DFT results

Formula; Case; Method; Remark; Result
V_O with added F near the a-HfO2/a-InGa3Zn2O8 interface; 6.3 Å deep in a-InGa3Zn2O8, measured from interface 1; r²SCAN; "one site in one model; includes a wider rearrangement of the stack; not checked against measurements"; "energy released on binding a free F atom, with the defect in charge state +1 both before and after 6.57 eV; detachment energy of fluorine as a free atom when the Fermi level lies at the conduction band edge of amorphous InGa3Zn2O8 5.45 eV"
V_O with added F near the a-Al2O3/a-InGaZn4O7 interface; 0.1 Å deep in a-Al2O3, measured from interface 1; r²SCAN; "one site in one model; a nearby site is lower; a lower state of another sort isn't counted; a lower structure may be missing; not checked against measurements"; "fluorine binding energy (positive when bound, relative to the free atom) for EF at the top of the valence band of amorphous InGaZn4O7 4.48 eV; detachment energy of fluorine as a free atom when the Fermi level lies at midgap of amorphous InGaZn4O7 5.14 eV; detachment energy of fluorine as a free atom when the Fermi level lies at the conduction band edge of amorphous InGaZn4O7 5.80 eV"
a Si dangling bond (backed by two N and one O) with added F near the interface of Si2N2O on Si(001); 3.4 Å into the amorphous Si2N2O from interface 2; r²SCAN; "one site in one model; the site was built around H, so may be tight; a lower structure may be missing; not checked against measurements"; "energy released on binding a free F atom, with the defect in charge state 0 both before and after 6.01 eV; binding energy referenced to a single F atom in vacuum (p-type limit with EF at the Si VBM, positive for exothermic binding) 4.66 eV; binding energy Eb with respect to a free F atom (EF at Si mid-gap, Eb > 0 if bound) 5.04 eV; binding energy relative to an isolated F atom with the Fermi level at the Si conduction band minimum (positive = bound) 5.42 eV"
V_O with added F near the a-Al2O3/a-InGaZnO4 interface; 5.1 Å deep in a-Al2O3, measured from interface 2; r²SCAN; "one site in one model; not checked against measurements"; energy released on binding a free F atom, with the defect in charge state +1 both before and after 6.91 eV
SiO2 on Si0.75Ge0.25(110) pseudomorphic to Si; Si dangling bond (backed by three Si, a centre of the Pb family) with added F near the interface, 1.0 angstroms inside the Si0.75Ge0.25 from interface 1; r²SCAN; "one site in one model; the site was built around H, so may be tight; a lower structure may be missing; not checked against measurements"; "energy released on binding a free F atom, with the defect in charge state 0 both before and after 5.75 eV; binding energy (BE) relative to gas-phase atomic F (EF − E_VBM = 0 in Si0.75Ge0.25, positive means bound) 5.75 eV; binding energy relative to an isolated F atom with the Fermi level at midgap of Si0.75Ge0.25 (positive = bound) 5.75 eV; energy gain on capture of a neutral F atom from vacuum (Fermi level at the Si0.75Ge0.25 conduction-band minimum, positive if exothermic) 5.61 eV"
SiO2 on Si(001) (model 3); Si dangling bond (backed by three Si, a centre of the Pb family) with added F near the interface, 0.9 Å into the Si from interface 1; HSE; "one site in one model; the site was built around H, so may be tight; a lower structure may be missing; not checked against measurements"; "energy released on binding a free F atom, with the defect in charge state 0 both before and after 5.61 eV; binding energy referenced to a single F atom in vacuum (p-type limit with EF at the Si VBM, positive for exothermic binding) 5.61 eV; binding energy Eb with respect to a free F atom (EF at Si mid-gap, Eb > 0 if bound) 5.61 eV; binding energy relative to an isolated F atom with the Fermi level at the Si conduction band minimum (positive = bound) 5.33 eV"
an O vacancy with added F near the interface of SiO2 on the polar faces of 4H-SiC; 0.9 Å into the amorphous SiO2 from interface 1, the Si face, (0001), of 4H-SiC against SiO2; r²SCAN; "one site in one model; the passivant doesn't stay bonded at the defect; not checked against measurements"; energy cost of removing the bound F as a free atom with EF at the conduction band edge of 4H-SiC 4.44 eV
an O vacancy with added F near the interface of amorphous HfO2 on amorphous In2O3; 6.5 Å into the amorphous In2O3 from interface 1; HSE; "one site in one model; not checked against measurements"; energy released on binding a free F atom, with the defect in charge state +1 both before and after 5.66 eV